Task: estimate the ωB97M-V//ωB97X-D3(BJ) result for gaseous Al(SiMe3)Cl2 (name: dichloro(trimethylsilyl)aluminium).
Answer: Al 3p component of the MO hosting the attached electron after geometry relaxation of the anion 46 %, Al 3s component of the MO hosting the attached electron after geometry relaxation of the anion 20 %, Cl 3p component of the MO hosting the attached electron after geometry relaxation of the anion 12 %, Si 3p component of the MO hosting the attached electron after geometry relaxation of the anion 6 %, contribution from outside the free atoms' occupied shells to the extra electron's orbital in the optimised anion 9 % and rms radius of the added electron's orbital at the anion equilibrium geometry 2.2 Å

Task: estimate the ωB97M-V//ωB97X-D3(BJ) result for gaseous AlH2(OSiH3) (name: dihydrido(siloxo)aluminium).
Answer: Al 3p component of the MO hosting the attached electron after geometry relaxation of the anion 67 %, Al 3s component of the MO hosting the attached electron after geometry relaxation of the anion 15 %, H 1s component of the MO hosting the attached electron after geometry relaxation of the anion 7 %, O 2p component of the MO hosting the attached electron after geometry relaxation of the anion 4 %, contribution from outside the free atoms' occupied shells to the extra electron's orbital in the optimised anion 6 % and rms radius of the added electron's orbital at the anion equilibrium geometry 2.2 Å

Q: What does ωB97M-V//ωB97X-D3(BJ) give for gaseous AlH(OMe) (name: hydrido(methoxo)aluminium)?
A: The Al 3p component of the MO hosting the attached electron after geometry relaxation of the anion is 47 %, the Al 3s component of the MO hosting the attached electron after geometry relaxation of the anion is 33 %, the H 1s component of the MO hosting the attached electron after geometry relaxation of the anion is 14 % and the rms radius of the added electron's orbital at the anion equilibrium geometry is 2.0 Å.

Q: What does ωB97M-V//ωB97X-D3(BJ) give for gaseous AlMe2(OCH2CF3) (name: dimethyl(2,2,2-trifluoroethoxo)aluminium)?
A: The Al 3p component of the MO hosting the attached electron after geometry relaxation of the anion is 47 %, the Al 3s component of the MO hosting the attached electron after geometry relaxation of the anion is 19 %, the H 1s component of the MO hosting the attached electron after geometry relaxation of the anion is 6 %, the C 2p component of the MO hosting the attached electron after geometry relaxation of the anion is 6 %, the contribution from outside the free atoms' occupied shells to the extra electron's orbital in the optimised anion is 15 % and the rms radius of the added electron's orbital at the anion equilibrium geometry is 2.4 Å.

Q: What does ωB97M-V//ωB97X-D3(BJ) give for gaseous AlMeEt (name: ethyl(methyl)aluminium)?
A: The Al 3p component of the MO hosting the attached electron after geometry relaxation of the anion is 37 %, the Al 3s component of the MO hosting the attached electron after geometry relaxation of the anion is 32 %, the C 2p component of the MO hosting the attached electron after geometry relaxation of the anion is 11 %, the H 1s component of the MO hosting the attached electron after geometry relaxation of the anion is 6 %, the C 2s component of the MO hosting the attached electron after geometry relaxation of the anion is 4 % and the contribution from outside the free atoms' occupied shells to the extra electron's orbital in the optimised anion is 10 %.

Task: estimate the ωB97M-V//ωB97X-D3(BJ) result for gaseous AlMe2Br (name: bromodimethylaluminium).
Answer: Al 3p component of the MO hosting the attached electron after geometry relaxation of the anion 45 %, Al 3s component of the MO hosting the attached electron after geometry relaxation of the anion 22 %, C 2p component of the MO hosting the attached electron after geometry relaxation of the anion 6 %, Br 4p component of the MO hosting the attached electron after geometry relaxation of the anion 6 %, H 1s component of the MO hosting the attached electron after geometry relaxation of the anion 6 % and contribution from outside the free atoms' occupied shells to the extra electron's orbital in the optimised anion 12 %

Task: estimate the ωB97M-V//ωB97X-D3(BJ) result for gaseous AlH2(OH) (name: dihydrido(hydroxo)aluminium) (remark: the ion is at best metastable).
Answer: Al 3p component of the MO hosting the attached electron after geometry relaxation of the anion 65 %, Al 3s component of the MO hosting the attached electron after geometry relaxation of the anion 14 %, H 1s component of the MO hosting the attached electron after geometry relaxation of the anion 6 %, O 2p component of the MO hosting the attached electron after geometry relaxation of the anion 6 %, contribution from outside the free atoms' occupied shells to the extra electron's orbital in the optimised anion 9 % and rms radius of the added electron's orbital at the anion equilibrium geometry 2.4 Å

Task: estimate the ωB97M-V//ωB97X-D3(BJ) result for gaseous AlH2(NH2) (name: amidodihydridoaluminium) (remark: the ion is at best metastable).
Answer: Al 3p component of the MO hosting the attached electron after geometry relaxation of the anion 63 %, Al 3s component of the MO hosting the attached electron after geometry relaxation of the anion 12 %, N 2p component of the MO hosting the attached electron after geometry relaxation of the anion 8 %, H 1s component of the MO hosting the attached electron after geometry relaxation of the anion 5 %, contribution from outside the free atoms' occupied shells to the extra electron's orbital in the optimised anion 12 % and rms radius of the added electron's orbital at the anion equilibrium geometry 2.5 Å